| crystal | method | result |
|---|---|---|
| Si₂N₂O(010) on a MoSe₂(0001) substrate | r²SCAN+rVV10 with HSE06 band edges | valence-band edge of Si₂N₂O above that of MoSe₂ -2.24 eV; conduction-band edge of Si₂N₂O above that of MoSe₂ 3.01 eV |
| CaS(100) on a Ba₃As₂O₈(011̄2) substrate | r²SCAN+rVV10 with HSE06 band edges | valence-band edge of CaS above that of Ba₃As₂O₈ 2.89 eV; conduction-band edge of CaS above that of Ba₃As₂O₈ 0.02 eV |